DFT results

Compound; Symmetry; Case; Method; Remark; Result
AlCu2Pt; I-4m2, #119; (100) surface plane, 7.5-Å-thick slab; HSE; -; electronic DOS in a window of about ±0.2 eV centered on the Fermi energy 0.292 states/eV per atom
ReMo2WSe8; Pm, #6; two-dimensional structure, number of layers: 2; rVV10; -; electronic DOS in a window of about ±0.2 eV centered on the Fermi energy 0.586 states/eV per atom
Al2NiRu2; I4mm, #107; -; WC; -; electronic DOS in a window of about ±0.2 eV centered on the Fermi energy 1.102 states/eV per atom
TiV3; P4/nmm; (101) surface, 8.7 Å film; HSE; -; electronic DOS in a window of about ±0.2 eV centered on the Fermi energy 0.831 states/eV per atom
Zr2Co2Au; P4/mbm; (100) surface, 3.4 Å film; r²SCAN; -; "electronic DOS in a window of about ±0.2 eV centered on the Fermi energy 0.747 states/eV per atom; spin polarization around the Fermi energy 4.70 %; maximum atom-resolved spin moment 1.431 μ_B"
CoIrMo2; P4/mmm, #123; (110) surface plane, 3.8-Å-thick slab; HISS; doubtful; electronic DOS in a window of about ±0.2 eV centered on the Fermi energy 0.822 states/eV per atom
Cu7Ni2; P-31m, #162; (10-10) surface plane, 3.7-Å-thick slab; HSE; -; "electronic DOS in a window of about ±0.2 eV centered on the Fermi energy 0.223 states/eV per atom; spin polarization around the Fermi energy -3.29 %; maximum atom-resolved spin moment 1.000 μ_B"
Cu2YSi2; I4/mmm, #139; -; HSE; -; electronic DOS in a window of about ±0.2 eV centered on the Fermi energy 0.187 states/eV per atom